Calculated properties

Within SevenNet-0 (machine-learned potential), AlGaSb2 (P3m1, trigonal) is found to have a formation energy of -0.17 eV/atom.
TaAlCa2O6 (P4/mmm, tetragonal) was studied in GGA-PBE, where its formation energy equals -2.96 eV/atom.
Within PBEsol+D3(BJ), AlIn2N2Sb (P3m1, trigonal) (remark: doubtful: it includes the strain energy of another functional's geometry) is found to have a formation energy of -0.18 eV/atom.
Within LDA, Al6CuNi5 (Cmmm, orthorhombic) (remark: doubtful: it includes the strain energy of another functional's geometry) is found to have a formation energy of -0.62 eV/atom.
Within GGA-PBE, tetrairon nitride (Fe4N) (P-43m, cubic) is found to have a formation energy of 0.25 eV/atom. In experiments on it, the formation enthalpy is -11.1 kJ/mol (cubic, 298 K).
hexagonal chromium disilicide was studied in PW91, where its formation energy equals -0.30 eV/atom. In the lab, CrSi2 (P6222) shows a formation enthalpy of -23 kcal/mol (298 K).
AlCsSiO4 (P6_3, hexagonal) was studied in GGA-PBEsol, where its formation energy equals -2.86 eV/atom.
NiCuAgPt (Pmmm, orthorhombic) was studied in GGA-PBEsol, where its formation energy equals 0.01 eV/atom.
NbZrO4 (P2_12_12, orthorhombic) was studied in GGA-PBE, where its formation energy equals -2.93 eV/atom.
Within GGA-PBE, Ag3Ti (Pm-3m, cubic) is found to have a formation energy of 0.21 eV/atom.
Within r²SCAN, BiZnCu6 (Pmm2, orthorhombic) is found to have a formation energy of 0.11 eV/atom.
Al4TaTi (Imma, orthorhombic) was studied in MACE-MPA-0 (machine-learned potential), where its formation energy equals -0.34 eV/atom.
germanium monosulfide (GeS) (Fm-3m, cubic) was studied in PET-MAD-S 1.6 (machine-learned potential) (remark: doubtful: it includes the strain energy of another functional's geometry), where its formation energy equals -0.16 eV/atom. In experiments on GeS (orthorhombic, Pnma), the formation enthalpy is -69 kJ/mol, or -0.358 eV/atom.
Within PBE+D3(BJ), potassium hexabromotellurate (K2TeBr6) (P4/mnc, tetragonal) (remark: doubtful: it includes the strain energy of another functional's geometry) is found to have a formation energy of -1.28 eV/atom.
4H-zinc sulfide (P6_3mc, hexagonal) (started as P63mc (form 1)) was studied in GGA-PBEsol (remark: doubtful: it includes the strain energy of another functional's geometry), where its formation energy equals -0.81 eV/atom. In the lab, ZnS (F-43m) shows a formation enthalpy of -205.98 kJ/mol (298 K, more stable of two crystalline forms).
Within LDA, Ti3SiS8 (R-3m, rhombohedral) is found to have a formation energy of -1.21 eV/atom.